Calculated properties

formula & space group & theory & remark & alloy formation enthalpy from the P4/mmm parent compounds CuZn and NiZn [meV per atom] \\
\hline
tetragonal Cu$_3$NiZn$_4$ intermetallic & I4/mmm, tetragonal & PET-OMat-S (machine-learned potential) & doubtful: the cell and its end members may not have kept one structure & -0.546 \\